Calculated properties

Ba₆Mo₅O₂₀(AsO₄) (P1̄, triclinic), (001) slab by DFT-r2SCAN (remark: on (001), C nearest to Ba, H to O) => energy of CH₄ fragments coadsorbed on neighboring sites, in the trial's functional -0.54 eV